When TiW₂NbO₈ (space group P2/m, #10) is calculated with DFT (r2SCAN), the mean density of states in a window of roughly ±0.4 eV centred on EF is 0.479 states/eV per atom. We ran DFT-PBE on NbRu₂IrO₈ (space group Cmm2, #35) (+2% uniaxial strain along [001]) and found that its mean density of states in a window of roughly ±0.4 eV centred on EF is 0.465 states/eV per atom. When Sc₂Fe₁₇C₃ (space group R3̄m, #166) (+2.4% uniaxial strain along [0001]) is calculated with revTPSS, the mean density of states in a window of roughly ±0.4 eV centred on EF is 0.843 states/eV per atom, the spin polarization around the Fermi energy is -9.53 % and the largest local magnetic moment (spin contribution) is 2.477 μB. When IrNi7Si8 (space group Cm) (at 2 GPa) is calculated with DFT (r2SCAN), the mean density of states in a window of roughly ±0.4 eV centred on EF is 0.244 states/eV per atom. We ran DFT (LDA) on NbWSn₂S₈ (space group Pmm2, #25) and found that its mean density of states in a window of roughly ±0.4 eV centred on EF is 0.412 states/eV per atom. We ran WC on modified-fluorite RuO₂ and found that its mean density of states in a window of roughly ±0.4 eV centred on EF is 0.501 states/eV per atom. When Ti₂CN (space group Cmmm, #65) (+1.5% shear strain between [100] and [010]) is calculated with DFT (r2SCAN), the mean density of states in a window of roughly ±0.4 eV centred on EF is 0.294 states/eV per atom, the strain-induced change in total energy is 1.497 meV atom⁻¹ and the τ is 3.268 GPa. When LuBa2Cu3O6 (space group P4/mmm) is calculated with DFT-PBE (remark: doubtful), the mean density of states in a window of roughly ±0.4 eV centred on EF is 0.261 states/eV per atom.